Calculated properties

1. Gd2O3 in Pnma: PBE formation enthalpy -3.4 eV per atom [expt.: Gd2O3 (Ia-3): formation enthalpy = -434 kcal/mol]
2. Sr2OTe in I-42d: HSE06 formation enthalpy -2.2 eV per atom
3. Cs2MgVCl6 in P-3m1, no. 164: r2SCAN+rVV10 formation enthalpy -2.2 eV per atom
4. CsNi2As2 in I4/mmm, no. 139: r2SCAN formation enthalpy -0.5 eV per atom
5. KLi3Br4 in Pmn21: r2SCAN+rVV10 formation enthalpy -1.7 eV per atom
6. B2 TaRu: PBE formation enthalpy -0.3 eV per atom
7. ThCr2Si2-type BaCo2As2: r2SCAN formation enthalpy -0.6 eV per atom
8. FeMoO3 in P-1, no. 2: r2SCAN+U formation enthalpy -1.8 eV per atom
9. RbV(CO3)2 in R-3m, no. 166: r2SCAN+rVV10 formation enthalpy -1.9 eV per atom
10. KAgS in P63/mmc, no. 194: r2SCAN formation enthalpy -0.8 eV per atom
11. RaSrLuTaO6 in I-4, no. 82: r2SCAN formation enthalpy -3.4 eV per atom
12. FeCo2Si2 in C2/m, no. 12: r2SCAN formation enthalpy -0.4 eV per atom